HfAl [P-6m2], -2% axial strain in the [1-100] direction
functional: MS2
D(E) averaged from about 0.2 eV below to about 0.2 eV above EF: 1.019 states/eV per atom
⟨vF⟩: 3.883 10⁵ m/s

ordered Ta₀.₅Nb₀.₅N [P-6m2], biaxially strained by -2.4% in the (0001) plane
functional: r2SCAN
D(E) averaged from about 0.2 eV below to about 0.2 eV above EF: 0.042 states/eV per atom

Ni₃Ag₃Sn₂ [Amm2], (001)-plane biaxial strain: -3%, cell clamped out of plane
functional: AM05
D(E) averaged from about 0.2 eV below to about 0.2 eV above EF: 0.545 states/eV per atom

ordered Ge₀.₈₇₅Si₀.₁₂₅ [R3], +0.75% shear deformation between [0001] and [1-100]
functional: LDA
D(E) averaged from about 0.2 eV below to about 0.2 eV above EF: 0.171 states/eV per atom
energy difference ΔE with respect to the unstrained lattice: 0.189 meV/atom
shear stress: 0.374 GPa

Mn2Fe3PdNi4 [P4mm], +0.5% uniaxial strain along [110]
functional: PBE
D(E) averaged from about 0.2 eV below to about 0.2 eV above EF: 0.786 states/eV per atom
spin polarization near the Fermi level: -51.74 %
maximum spin magnetic moment on a single atom: 3.533 Bohr magnetons
energy difference ΔE with respect to the unstrained lattice: 0.152 meV/atom
uniaxial stress (tension positive): 0.618 GPa

NbMoRhCo [Pmmm], under 7.5 GPa
functional: PBE
D(E) averaged from about 0.2 eV below to about 0.2 eV above EF: 0.859 states/eV per atom
⟨vF⟩: 4.975 10⁵ m/s

HfTaCN [R3m]
functional: LDA
D(E) averaged from about 0.2 eV below to about 0.2 eV above EF: 0.286 states/eV per atom
⟨vF⟩: 7.974 10⁵ m/s

SbO₂ [P4₂/mnm]
functional: r2SCAN
D(E) averaged from about 0.2 eV below to about 0.2 eV above EF: 0.304 states/eV per atom

MoSi2-type Au₂Al, under 16 GPa
functional: WC
D(E) averaged from about 0.2 eV below to about 0.2 eV above EF: 0.223 states/eV per atom
⟨vF⟩: 11.68 10⁵ m/s

Zr₂CN [R-3m], biaxially strained by +2% in the (0001) plane
functional: PBEsol
D(E) averaged from about 0.2 eV below to about 0.2 eV above EF: 0.255 states/eV per atom
⟨vF⟩: 8.032 10⁵ m/s
energy difference ΔE with respect to the unstrained lattice: 15.26 meV/atom
average in-plane stress (tensile positive): 9.807 GPa

WNiSi₄ [R-3m], under 2.5 GPa
functional: LAK
remark: doubtful
D(E) averaged from about 0.2 eV below to about 0.2 eV above EF: 0.129 states/eV per atom

NiSi [Pnma], keeping the PdSi lattice
functional: PBE
D(E) averaged from about 0.2 eV below to about 0.2 eV above EF: 0.378 states/eV per atom

Pd4GeSi [C2/m], -3.6% biaxial strain in the (001) plane
functional: PBEsol
D(E) averaged from about 0.2 eV below to about 0.2 eV above EF: 0.384 states/eV per atom
energy difference ΔE with respect to the unstrained lattice: 25.53 meV/atom
average in-plane stress (tensile positive): -6.638 GPa

La2NiO4 [I4/mmm]
functional: r2SCAN
D(E) averaged from about 0.2 eV below to about 0.2 eV above EF: 0.263 states/eV per atom
spin polarization near the Fermi level: -67.05 %
maximum spin magnetic moment on a single atom: 1.025 Bohr magnetons
measured: La2NiO4 (phase not stated): ordered moment = 1.68 μB (for Ni, neutron diffraction)

ordered Nb₀.₅Ta₀.₅Al₃ [C2/m], biaxially strained by -2% in the (001) plane
functional: PBE
D(E) averaged from about 0.2 eV below to about 0.2 eV above EF: 0.138 states/eV per atom
energy difference ΔE with respect to the unstrained lattice: 11.78 meV/atom
average in-plane stress (tensile positive): -5.995 GPa

ZrNiGe₂ [Pmn2₁], biaxially strained by +0.5% in the (001) plane
functional: PBE
D(E) averaged from about 0.2 eV below to about 0.2 eV above EF: 0.434 states/eV per atom
energy difference ΔE with respect to the unstrained lattice: 0.459 meV/atom
average in-plane stress (tensile positive): 0.937 GPa

MnCoPd3Pt3 [Pmm2], on the lattice of MnCoPd3Fe3
functional: PBE
D(E) averaged from about 0.2 eV below to about 0.2 eV above EF: 1.087 states/eV per atom
spin polarization near the Fermi level: -29.52 %
maximum spin magnetic moment on a single atom: 3.706 Bohr magnetons

Heusler Co₂MnSb
functional: PBE
remark: doubtful
D(E) averaged from about 0.2 eV below to about 0.2 eV above EF: 0.408 states/eV per atom
spin polarization near the Fermi level: 7.01 %

RuNi₂Cd [Fm-3m]
functional: vdW-DF
D(E) averaged from about 0.2 eV below to about 0.2 eV above EF: 1.434 states/eV per atom
⟨vF⟩: 1.709 10⁵ m/s
spin polarization near the Fermi level: -59.69 %
maximum spin magnetic moment on a single atom: 1.416 Bohr magnetons

PtNiTe₂ [R3m], biaxially strained by +1.6% in the (0001) plane
functional: PBEsol
D(E) averaged from about 0.2 eV below to about 0.2 eV above EF: 0.521 states/eV per atom
⟨vF⟩: 6.740 10⁵ m/s
energy difference ΔE with respect to the unstrained lattice: 5.045 meV/atom
average in-plane stress (tensile positive): 2.453 GPa

BaCrSb₂ [I4/mmm], under 3 GPa
functional: PBEsol
D(E) averaged from about 0.2 eV below to about 0.2 eV above EF: 0.697 states/eV per atom
maximum spin magnetic moment on a single atom: 2.956 Bohr magnetons

face-centered cubic Ti
functional: optB88-vdW
D(E) averaged from about 0.2 eV below to about 0.2 eV above EF: 1.710 states/eV per atom
⟨vF⟩: 3.501 10⁵ m/s
VRH shear modulus G: 35.88 GPa
VRH Young's modulus: 97.27 GPa
energy relative to hcp: 58.22 meV/atom
ν_VRH: 0.355
measured: Ti (P63/mmc): Young's modulus = 106 GPa (99.8-99.9% pure), Poisson's ratio = 0.35 (298 K); Ti (α (hcp), P63/mmc): shear modulus = 45.6 GPa (293 K)

HfTiVN₃ [P3m1], keeping the HfTiNbN₃ lattice
functional: PBE+SOC
D(E) averaged from about 0.2 eV below to about 0.2 eV above EF: 0.551 states/eV per atom

GeBiInTe4 [I-4m2]
functional: AM05
D(E) averaged from about 0.2 eV below to about 0.2 eV above EF: 0.375 states/eV per atom

W₂Pt [Fm-3m], keeping the W₂Ni lattice
functional: PBEsol
D(E) averaged from about 0.2 eV below to about 0.2 eV above EF: 0.856 states/eV per atom
⟨vF⟩: 5.792 10⁵ m/s

NbWSTe₃ [P3m1]
functional: r²SCAN+rVV10
D(E) averaged from about 0.2 eV below to about 0.2 eV above EF: 0.626 states/eV per atom

Sc₂MoN₂O₂ [P-6m2], under 2.5 GPa
functional: PBE
D(E) averaged from about 0.2 eV below to about 0.2 eV above EF: 0.271 states/eV per atom
maximum spin magnetic moment on a single atom: 0.589 Bohr magnetons

η2-AlCu [C2/m], +4.5% uniaxial strain along [001], other dimensions held
functional: LDA
D(E) averaged from about 0.2 eV below to about 0.2 eV above EF: 0.211 states/eV per atom
energy difference ΔE with respect to the unstrained lattice: 15.98 meV/atom
uniaxial stress (tension positive): 8.389 GPa

Pt2PdCoSi4 [Pm]
functional: PBE
D(E) averaged from about 0.2 eV below to about 0.2 eV above EF: 0.280 states/eV per atom

Ru₂AsS [Pmm2], under 15 GPa
functional: PBEsol
D(E) averaged from about 0.2 eV below to about 0.2 eV above EF: 0.564 states/eV per atom
⟨vF⟩: 3.660 10⁵ m/s

SrRuNO₂ [P4/mmm]
functional: AM05
D(E) averaged from about 0.2 eV below to about 0.2 eV above EF: 0.729 states/eV per atom
maximum spin magnetic moment on a single atom: 0.001 Bohr magnetons

CoPt2Ni [Pmmm], -1.5% biaxial strain in the (001) plane
functional: AM05
D(E) averaged from about 0.2 eV below to about 0.2 eV above EF: 1.202 states/eV per atom
⟨vF⟩: 3.096 10⁵ m/s
spin polarization near the Fermi level: -39.80 %
maximum spin magnetic moment on a single atom: 1.812 Bohr magnetons